Simulation summary

r²SCAN predicts that a V3KO7(001) slab (No. 12) has a surface energy σ of 0.41 J m-2.
r²SCAN gives a Ga2Co3Mn3(100) slab (No. 47) a surface energy σ of 1.92 J m-2.
r²SCAN predicts that a SnMg2O4(11-20) slab (No. 164) has a surface energy σ of 0.88 J m-2.
r²SCAN+rVV10 gives the (103) surface of In4As3S (I-42m) a surface energy σ of 0.53 J m-2.
r²SCAN predicts that a Ti6ON2(103) slab (No. 136) has a surface energy σ of 2.54 J m-2.
r²SCAN gives a CuPt-ordered GaInSb2(01-18) slab a surface energy σ of 0.47 J m-2.
r²SCAN predicts that the (112) surface of YTaN2 (Pnma) has a surface energy σ of 1.69 J m-2.
r²SCAN predicts that the (211) surface of MoBe (Pm-3m) has a surface energy σ of 1.33 J m-2.
r²SCAN predicts that the (321) surface of V2B (I4/mcm) has a surface energy σ of 3.67 J m-2.
r²SCAN predicts that a C49 HfGe2(131) slab has a surface energy σ of 1.20 J m-2.
r²SCAN gives the (100) surface of CsCuSe2 (P21/c) a surface energy σ of 0.12 J m-2.
r²SCAN gives a NbO(310) slab (No. 221) a surface energy σ of 2.04 J m-2.